{"compound": "wurtzite ZnO co-doped with Na (4.17% of cation sites) and Sc (4.17% of cation sites)", "system": "relaxed lattice parameters and positions (zero stress), one Zn₄₄Na₂Sc₂O₄₈ SQS, no configurational averaging", "method": "HSE06", "remark": "not checked against measurements", "static permittivity perpendicular to c (at fixed strain)": 8.07, "static permittivity along c (at fixed strain)": 9.28}